First-principles data

MgCo4In3 [No. 123]; PBEsol; electronic DOS in a window of about ±0.2 eV centered on the Fermi energy: 0.474 states/eV per atom
ZrTaMo2S8 [No. 25], biaxially strained by -1% in the (010) plane; r2SCAN; calculated VBM–CBM gap: 0.00 eV
Ga3BP4 [No. 115], Pmm2 ordering; GFN1-xTB (tight binding); E − E(P-4m2 ordering): 0.000 meV atom⁻¹
In3B4N4P3 [R3m]; rev-vdW-DF2; electronic DOS in a window of about ±0.4 eV centered on the Fermi energy: 0.145 states/eV per atom
BaIrSn [P4/nmm]; PBEsol; heat of formation: -0.43 eV/atom
Ag8Ga [No. 139]; r2SCAN; bulk modulus B_0: 102 GPa
Zr2TiWN4 [C2/m]; PBEsol+DMFT; largest long-lived d-shell local moment in the paramagnetic state: 0.082 μ_B; largest instantaneous d-shell magnetic moment: 1.377 μ_B; mass enhancement m*/m: 1.047
Ga4Al4P5As3 [No. 25]; r2SCAN; onset energy of strong light absorption (abs. coeff. 10/μm): 2.969 eV; reflectance at 589 nm: 29.53 %; n(589 nm): 3.379; Im(ñ) at 589 nm: 0.063; Im(ñ) at 193 nm: 2.902